Calculated properties

Q: What does MACE-MPA-0 (machine-learned potential) give for O4Sc4Se4Ti(001) surface [#12] (thickness t = 16.2 Å)?
A: The surface formation energy is 0.58 J/m^2.

Q: What does PBEsol give for C14 Mn2Nb(10-10) surface (thickness t = 12.4 Å)?
A: The workfunction is 4.19 eV.